- FePtNi (I4mm), +1.6% biaxial strain in the (110) plane: r²SCAN ε<sub>⊥</sub> (normal to the (110) plane) -2.017 %
- barium strontium oxide (Ba<sub>2</sub>SrO<sub>3</sub>) (Immm): TASK (remark: doubtful) harmonic mean of the directional hole effective masses 0.992 m₀